C₁₀H₈N₆ in P2₁/c / r²SCAN+D3(BJ) / me*: 3.20 m_e